Sr5Fe4MoO15 (space group C2/m); r2SCAN+U; energy separation between the spin-up and spin-down valence band maxima: 0.34 eV; opposite-spin CBM relative to the overall CBM: 1.24 eV
SnAl₂Ga₃Ba₅ (space group P6̄m2, no. 187); r²SCAN; barium 5d density of states at the Fermi energy per eV per barium atom: 0.49; gallium 4s density of states at the Fermi energy per eV per gallium atom: 0.011; gallium 4p density of states at the Fermi energy per eV per gallium atom: 0.24; aluminum 3p density of states at the Fermi energy per eV per aluminum atom: 0.38; tin 5s density of states at the Fermi energy per eV per tin atom: 0.012; tin 5p density of states at the Fermi energy per eV per tin atom: 0.21
Ca₅Sr₄Ba₄ (space group I4/m, no. 87); r²SCAN; mean Bader charge on barium atoms: 0.44 e; mean Bader charge on calcium atoms: -0.45 e
Sn₃Sc₂ (space group Fdd2, no. 43); r²SCAN; bulk modulus K: 70 GPa